Relaxed structures from a DFT study of the Ga vacancy at the As core of the Lomer edge dislocation in GaAs (F-43m)

They can include metastable forms and reference structures, such as a clean host or a free molecule. Learned potentials proposed many of the starting structures, and made any amorphous part.

The defect in the dipole's cell (As280Ga279, charge +1), relaxed in r2SCAN:
559
Lattice="19.9079 -20.1493 -2.0116 19.9108 20.1493 1.9971 0 0 16.0337" pbc="T T T"
Ga 19.915 -18.004 -0.01
As 22.016 -16.571 -0.013
As 18.035 -16.516 -0.012
Ga 20.42 -12.263 -0.016
Ga 24.421 -12.3 -0.016
Ga 16.518 -12.153 -0.019
Ga 12.58 -12.017 -0.034
As 26.505 -10.905 -0.014
As 18.509 -10.764 -0.016
As 22.439 -10.829 -0.016
As 14.595 -10.704 -0.025
As 10.618 -10.634 0.006
Ga 8.617 -6.657 0.002
Ga 12.605 -6.66 -0.008
Ga 16.509 -6.566 -0.011
Ga 20.387 -6.481 -0.012
Ga 24.396 -6.481 -0.013
Ga 28.478 -6.397 -0.01
Ga 32.572 -6.397 -0.012
As 10.615 -5.355 -0.004
As 6.709 -5.212 0
As 14.517 -5.215 -0.008
As 18.371 -5.042 -0.01
As 22.338 -5.033 -0.012
As 26.373 -4.99 -0.015
As 34.677 -4.986 -0.014
As 30.527 -4.875 -0.014
Ga 9.393 -1.234 -0.007
Ga 11.831 -1.236 -0.004
Ga 5.527 -0.817 -0.004
Ga 15.704 -0.818 -0.009
Ga 1.503 -0.735 -0.005
Ga 19.738 -0.736 -0.015
Ga 23.796 -0.68 -0.024
Ga 37.278 -0.695 -0.021
Ga 27.967 -0.602 0.04
Ga 33.178 -0.613 -0.013
Ga 28.784 2.581 1.947
As 19.526 -19.403 1.995
Ga 18.268 -15.101 1.991
Ga 22.241 -15.149 1.991
As 24.334 -13.752 1.99
As 20.308 -13.681 1.991
As 16.453 -13.52 1.992
Ga 18.53 -9.369 1.989
Ga 22.455 -9.382 1.989
Ga 26.501 -9.414 1.991
Ga 10.619 -9.303 2.01
Ga 14.615 -9.349 1.983
As 8.602 -7.997 2.006
As 12.632 -7.996 1.999
As 16.57 -7.945 1.988
As 20.473 -7.909 1.991
As 24.465 -7.947 1.99
As 28.512 -7.901 1.991
Ga 10.608 -4.024 1.999
Ga 14.398 -3.851 1.992
Ga 6.825 -3.85 2.003
Ga 18.184 -3.627 1.993
Ga 22.167 -3.593 1.989
Ga 26.249 -3.542 1.995
Ga 34.804 -3.529 1.991
Ga 30.525 -3.393 2.002
As 8.782 -2.51 1.995
As 12.443 -2.512 2.003
As 5.096 -2.207 2
As 16.133 -2.209 1.997
As 20.076 -2.148 1.992
As 24.098 -2.114 1.986
As 28.255 -2.067 2.01
As 36.963 -2.118 1.986
As 32.805 -2.034 1.992
Ga 8.175 1.906 1.997
Ga 13.05 1.902 2.002
Ga 4.031 2.097 2
Ga 17.198 2.092 2
Ga 21.225 2.142 1.999
Ga 25.173 2.215 1.989
Ga 35.88 2.199 1.986
Ga 32.212 2.684 1.97
As 10.615 3.092 1.999
As 15.005 3.449 2.002
As 6.225 3.456 1.996
As 19.123 3.573 2
As 23.099 3.636 1.997
As 26.81 3.942 1.984
As 34.242 3.929 1.984
As 30.463 4.264 1.976
Ga 8.597 7.701 1.998
Ga 12.636 7.699 1.998
Ga 16.717 7.845 1.998
Ga 20.716 7.884 1.995
Ga 24.611 8.007 1.995
Ga 28.508 8.229 2.037
As 10.617 9.219 1.998
As 14.635 9.242 1.998
As 18.696 9.318 1.998
As 22.619 9.391 1.996
As 26.494 9.508 2.01
Ga 24.619 13.6 2
Ga 16.746 13.671 1.998
Ga 20.751 13.672 1.999
As 18.803 15.119 1.997
As 22.76 15.12 1.997
Ga 19.925 -18.005 3.999
As 22.023 -16.57 3.996
As 18.048 -16.513 3.997
Ga 20.43 -12.259 3.996
Ga 24.425 -12.298 3.995
Ga 16.534 -12.146 3.999
Ga 12.614 -11.986 4.002
As 26.507 -10.905 3.996
As 18.522 -10.757 3.998
As 22.445 -10.826 3.995
As 10.611 -10.657 4.004
As 14.621 -10.681 3.999
Ga 8.617 -6.653 4.007
Ga 12.612 -6.653 3.999
Ga 16.504 -6.575 3.997
Ga 20.384 -6.483 3.995
Ga 24.387 -6.49 3.997
Ga 28.473 -6.407 3.998
Ga 32.578 -6.407 3.999
As 10.617 -5.353 4.003
As 6.708 -5.21 4.006
As 14.522 -5.21 3.999
As 18.366 -5.046 3.997
As 22.334 -5.032 3.994
As 26.363 -5.002 3.998
As 34.68 -4.99 3.995
As 30.529 -4.89 4
Ga 9.392 -1.236 4.002
Ga 11.828 -1.239 4.005
Ga 5.532 -0.818 4.005
Ga 15.692 -0.821 4.002
Ga 1.512 -0.739 4.006
Ga 19.718 -0.746 4
Ga 23.766 -0.702 3.996
Ga 37.293 -0.702 3.992
Ga 27.856 -0.648 4.001
Ga 33.199 -0.625 3.994
As 7.735 0.523 4.001
As 13.493 0.518 4.008
As 3.654 0.695 4.004
As 17.576 0.69 4.005
As 21.614 0.74 4.003
As 25.654 0.817 3.997
As 35.402 0.814 3.994
As 29.274 1.338 4.008
As 31.755 1.35 3.992
Ga 10.615 4.621 4.003
Ga 6.394 4.9 4.002
Ga 14.833 4.895 4.005
Ga 18.894 4.996 4.004
Ga 22.864 5.049 4.001
Ga 26.684 5.301 3.987
Ga 34.349 5.3 3.988
Ga 30.506 5.557 3.98
As 8.577 6.195 4.003
As 12.653 6.194 4.004
As 16.802 6.393 4.006
As 20.824 6.469 4.006
As 24.675 6.637 4.002
As 32.509 6.832 3.99
As 28.513 6.85 4.004
Ga 10.617 10.724 4.003
Ga 14.638 10.735 4.003
Ga 18.679 10.768 4.002
Ga 22.6 10.787 4.002
Ga 26.494 10.845 4.013
As 12.629 12.249 4.002
As 16.67 12.205 4.002
As 20.659 12.244 4.001
As 24.543 12.236 4.006
Ga 22.952 16.534 3.999
Ga 18.982 16.554 4
As 21.064 18.009 3.997
As 19.526 -19.403 6.003
Ga 18.268 -15.101 6.004
Ga 22.241 -15.148 6.001
As 24.334 -13.752 6
As 20.308 -13.68 6.001
As 16.453 -13.52 6.005
Ga 18.531 -9.367 6.005
Ga 22.453 -9.384 6.002
Ga 26.499 -9.417 6.002
Ga 10.619 -9.302 5.997
Ga 14.616 -9.348 6.014
As 8.602 -7.996 6.009
As 12.632 -7.995 6.001
As 24.462 -7.951 6.002
As 16.57 -7.943 6.009
As 20.473 -7.906 6.004
As 28.511 -7.905 6.002
Ga 10.607 -4.024 6.008
Ga 6.824 -3.851 6.013
Ga 14.395 -3.854 6.005
Ga 18.177 -3.632 6.002
Ga 22.155 -3.603 6.003
Ga 26.236 -3.546 6.002
Ga 34.807 -3.532 6
Ga 30.522 -3.392 6.001
As 8.781 -2.511 6.004
As 12.441 -2.513 6.013
As 5.097 -2.208 6.009
As 16.128 -2.21 6.007
As 20.067 -2.154 6.004
As 24.082 -2.124 6.003
As 28.232 -2.054 6.002
As 36.967 -2.122 5.998
As 32.808 -2.034 5.999
Ga 8.176 1.905 6.006
Ga 13.045 1.901 6.011
Ga 4.036 2.096 6.009
Ga 17.189 2.091 6.008
Ga 21.212 2.14 6.006
Ga 25.153 2.197 6.005
Ga 35.897 2.203 5.997
Ga 28.784 2.668 6.001
Ga 32.241 2.677 6
As 10.613 3.093 6.009
As 14.999 3.45 6.012
As 6.229 3.457 6.006
As 19.113 3.574 6.01
As 23.087 3.635 6.008
As 26.775 3.944 6.003
As 34.261 3.936 5.998
As 30.509 4.278 6
Ga 8.597 7.7 6.008
Ga 12.633 7.7 6.009
Ga 16.71 7.848 6.01
Ga 20.701 7.892 6.01
Ga 24.594 8.012 6.007
Ga 28.505 8.181 6.003
As 10.616 9.219 6.008
As 14.631 9.244 6.008
As 18.686 9.324 6.01
As 22.607 9.397 6.009
As 26.5 9.489 6.007
Ga 24.615 13.606 6.007
Ga 16.75 13.667 6.008
Ga 20.752 13.669 6.007
As 18.804 15.118 6.004
As 22.757 15.125 6.005
Ga 19.916 -18.004 8.007
As 22.016 -16.571 8.005
As 18.035 -16.516 8.007
Ga 20.419 -12.263 8.009
Ga 24.42 -12.3 8.006
Ga 16.518 -12.152 8.015
Ga 12.58 -12.016 8.037
As 26.504 -10.907 8.007
As 18.509 -10.763 8.01
As 22.438 -10.83 8.007
As 14.595 -10.703 8.022
As 10.618 -10.634 8.001
Ga 8.617 -6.656 8.014
Ga 12.605 -6.659 8.008
Ga 16.509 -6.564 8.009
Ga 20.386 -6.48 8.009
Ga 24.387 -6.489 8.006
Ga 28.473 -6.406 8.005
Ga 32.578 -6.405 8.003
As 10.615 -5.354 8.012
As 6.709 -5.211 8.015
As 14.517 -5.213 8.011
As 18.37 -5.039 8.011
As 22.336 -5.03 8.012
As 26.363 -5.001 8.006
As 34.68 -4.989 8.005
As 30.529 -4.889 8.002
Ga 9.391 -1.236 8.011
Ga 11.828 -1.239 8.015
Ga 5.532 -0.818 8.015
Ga 15.693 -0.821 8.012
Ga 1.512 -0.739 8.016
Ga 19.718 -0.747 8.01
Ga 23.766 -0.702 8.011
Ga 37.293 -0.702 8.003
Ga 27.856 -0.648 8.003
Ga 33.199 -0.625 8.004
As 7.735 0.523 8.01
As 13.493 0.518 8.017
As 3.654 0.695 8.013
As 17.576 0.69 8.013
As 21.613 0.74 8.01
As 25.654 0.817 8.013
As 35.402 0.814 8
As 29.274 1.338 7.993
As 31.755 1.35 8.009
Ga 10.615 4.621 8.014
Ga 6.394 4.9 8.011
Ga 14.833 4.895 8.016
Ga 18.894 4.996 8.015
Ga 22.864 5.049 8.014
Ga 26.684 5.301 8.019
Ga 34.349 5.3 8.008
Ga 30.506 5.557 8.021
As 8.577 6.195 8.013
As 12.653 6.193 8.014
As 16.802 6.393 8.016
As 20.824 6.469 8.015
As 24.675 6.637 8.011
As 32.509 6.832 8.008
As 28.513 6.85 8.001
Ga 10.617 10.722 8.014
Ga 14.641 10.732 8.015
Ga 18.68 10.768 8.017
Ga 22.6 10.788 8.015
Ga 26.494 10.846 8
As 12.631 12.244 8.014
As 16.671 12.205 8.014
As 20.658 12.246 8.014
As 24.543 12.238 8.007
Ga 18.986 16.55 8.01
Ga 22.954 16.532 8.011
As 21.066 18.007 8.008
As 19.511 -19.405 10.009
Ga 22.222 -15.151 10.013
Ga 18.235 -15.107 10.016
As 24.323 -13.756 10.01
As 20.285 -13.687 10.012
As 16.415 -13.532 10.019
Ga 18.53 -9.366 10.011
Ga 22.455 -9.381 10.011
Ga 26.501 -9.414 10.01
Ga 10.611 -9.307 10.014
Ga 14.619 -9.338 10.013
As 8.6 -7.995 10.019
As 12.626 -7.999 10.012
As 16.573 -7.938 10.012
As 20.473 -7.907 10.012
As 24.465 -7.946 10.012
As 28.512 -7.901 10.011
Ga 10.607 -4.025 10.017
Ga 6.825 -3.851 10.022
Ga 14.397 -3.852 10.014
Ga 18.184 -3.623 10.015
Ga 22.167 -3.591 10.018
Ga 26.249 -3.542 10.009
Ga 34.804 -3.527 10.009
Ga 30.525 -3.392 10
As 8.781 -2.511 10.014
As 12.442 -2.513 10.022
As 5.097 -2.208 10.019
As 16.131 -2.209 10.017
As 20.076 -2.145 10.019
As 24.098 -2.113 10.022
As 28.255 -2.067 9.994
As 36.963 -2.118 10.01
As 32.805 -2.033 10.008
Ga 8.175 1.906 10.015
Ga 13.05 1.902 10.02
Ga 4.032 2.097 10.018
Ga 17.198 2.092 10.017
Ga 21.225 2.142 10.013
Ga 25.173 2.215 10.021
Ga 35.88 2.199 10.007
Ga 32.213 2.684 10.03
As 10.615 3.092 10.019
As 15.005 3.449 10.022
As 6.226 3.456 10.015
As 19.123 3.573 10.02
As 23.1 3.636 10.019
As 26.81 3.942 10.022
As 34.243 3.929 10.012
As 30.463 4.263 10.025
Ga 8.596 7.7 10.019
Ga 12.637 7.698 10.02
Ga 16.718 7.845 10.023
Ga 20.716 7.884 10.024
Ga 24.611 8.007 10.018
Ga 28.508 8.229 9.968
As 10.617 9.217 10.019
As 14.636 9.241 10.021
As 18.697 9.318 10.023
As 22.619 9.392 10.021
As 26.494 9.509 10.003
Ga 24.619 13.6 10.015
Ga 16.749 13.669 10.017
Ga 20.752 13.672 10.017
As 18.803 15.12 10.016
As 22.761 15.121 10.015
Ga 28.784 2.581 10.054
Ga 19.842 -17.999 12.015
As 21.971 -16.575 12.012
As 17.931 -16.519 12.014
Ga 20.42 -12.262 12.013
Ga 24.421 -12.299 12.012
Ga 16.522 -12.149 12.015
Ga 12.598 -11.994 12.018
As 26.504 -10.905 12.014
As 18.512 -10.761 12.014
As 22.439 -10.829 12.013
As 14.608 -10.688 12.015
As 10.611 -10.642 12.02
Ga 8.616 -6.657 12.025
Ga 12.605 -6.659 12.016
Ga 16.509 -6.565 12.015
Ga 20.387 -6.481 12.015
Ga 24.396 -6.48 12.016
Ga 28.478 -6.397 12.012
Ga 32.572 -6.397 12.014
As 10.614 -5.355 12.021
As 6.709 -5.212 12.025
As 14.517 -5.215 12.018
As 18.37 -5.041 12.017
As 22.338 -5.032 12.017
As 26.373 -4.99 12.018
As 34.678 -4.986 12.014
As 30.527 -4.875 12.016
Ga 9.393 -1.234 12.02
Ga 11.831 -1.237 12.024
Ga 5.528 -0.817 12.024
Ga 15.704 -0.818 12.022
Ga 1.504 -0.736 12.027
Ga 19.738 -0.735 12.026
Ga 23.797 -0.68 12.032
Ga 37.278 -0.694 12.016
Ga 27.967 -0.602 11.964
Ga 33.178 -0.613 12.012
As 7.732 0.522 12.018
As 13.501 0.517 12.024
As 3.646 0.694 12.021
As 17.593 0.689 12.02
As 21.648 0.742 12.015
As 25.728 0.793 11.99
As 35.375 0.808 12.006
As 31.651 1.3 11.973
Ga 10.618 4.621 12.024
Ga 6.387 4.899 12.021
Ga 14.848 4.894 12.027
Ga 18.924 4.991 12.031
Ga 22.915 5.035 12.037
Ga 26.748 5.329 12.032
Ga 34.304 5.284 12.028
As 8.575 6.193 12.022
As 12.661 6.191 12.024
As 16.822 6.386 12.028
As 20.859 6.456 12.03
As 24.71 6.632 12.028
As 32.437 6.78 12.044
As 28.512 6.934 11.975
Ga 10.617 10.725 12.022
Ga 14.639 10.736 12.023
Ga 18.68 10.769 12.023
Ga 22.6 10.79 12.021
Ga 26.498 10.841 12.015
As 12.629 12.25 12.023
As 16.671 12.206 12.022
As 20.658 12.246 12.02
As 24.546 12.234 12.018
Ga 22.954 16.532 12.02
Ga 18.983 16.554 12.021
As 21.065 18.007 12.019
As 29.211 1.444 12.15
Ga 30.403 5.512 12.074
As 19.51 -19.404 14.021
Ga 22.223 -15.151 14.013
Ga 18.236 -15.107 14.012
As 24.323 -13.756 14.014
As 20.286 -13.687 14.014
As 16.415 -13.532 14.011
Ga 18.531 -9.366 14.017
Ga 22.456 -9.381 14.016
Ga 26.503 -9.412 14.017
Ga 10.611 -9.307 14.026
Ga 14.619 -9.338 14.018
As 8.6 -7.995 14.03
As 12.626 -7.999 14.022
As 16.574 -7.938 14.019
As 20.474 -7.907 14.018
As 24.467 -7.946 14.018
As 28.513 -7.897 14.018
Ga 10.607 -4.025 14.025
Ga 6.826 -3.851 14.03
Ga 14.397 -3.853 14.021
Ga 18.185 -3.627 14.02
Ga 22.171 -3.595 14.02
Ga 26.28 -3.517 14.019
Ga 34.796 -3.522 14.017
Ga 30.494 -3.367 14.018
As 8.782 -2.511 14.022
As 12.442 -2.514 14.03
As 5.096 -2.209 14.026
As 16.133 -2.212 14.024
As 20.079 -2.152 14.022
As 24.103 -2.121 14.021
As 36.961 -2.122 14.014
As 28.259 -2.011 14.019
As 32.798 -2.029 14.016
Ga 8.166 1.906 14.023
Ga 13.077 1.903 14.028
Ga 4.001 2.099 14.026
Ga 17.267 2.096 14.025
Ga 21.401 2.154 14.023
Ga 25.566 2.178 14.022
Ga 35.721 2.222 14.014
Ga 31.917 2.608 14.017
As 10.622 3.091 14.025
As 15.044 3.447 14.029
As 6.209 3.454 14.023
As 19.224 3.566 14.027
As 23.358 3.63 14.025
As 33.995 3.918 14.015
As 27.314 4.007 14.021
As 29.921 4.118 14.017
Ga 8.597 7.701 14.025
Ga 12.637 7.7 14.026
Ga 16.717 7.846 14.027
Ga 20.713 7.887 14.027
Ga 24.604 8.016 14.023
Ga 28.502 8.207 14.019
As 10.617 9.219 14.026
As 14.636 9.243 14.026
As 18.695 9.32 14.027
As 22.613 9.398 14.025
As 26.497 9.506 14.023
Ga 24.62 13.599 14.024
Ga 16.747 13.671 14.025
Ga 20.752 13.671 14.024
As 18.803 15.119 14.023
As 22.761 15.119 14.023
As 29.21 1.444 15.884
As 7.732 0.522 16.026
As 13.501 0.517 16.034
As 3.646 0.694 16.03
As 17.594 0.69 16.031
As 21.647 0.741 16.032
As 35.374 0.807 16.022
Ga 10.618 4.621 16.027
Ga 6.388 4.899 16.026
Ga 14.848 4.894 16.028
Ga 18.924 4.991 16.022
Ga 22.916 5.035 16.012
Ga 26.749 5.329 16.009
Ga 34.305 5.284 16.001
Ga 30.404 5.512 15.96
As 8.575 6.193 16.028
As 12.661 6.191 16.028
As 16.821 6.387 16.029
As 20.859 6.456 16.024
As 24.71 6.633 16.018
As 32.438 6.78 15.987
Ga 10.616 10.727 16.029
Ga 14.638 10.737 16.029
Ga 18.68 10.77 16.03
Ga 22.6 10.79 16.029
Ga 26.498 10.84 16.031
As 16.671 12.206 16.029
As 20.658 12.246 16.029
As 24.546 12.233 16.029
As 12.629 12.251 16.029
Ga 22.953 16.531 16.027
Ga 18.982 16.552 16.027
As 21.064 18.005 16.025
As 25.727 0.793 16.054
As 31.65 1.299 16.061
As 28.513 6.934 16.063
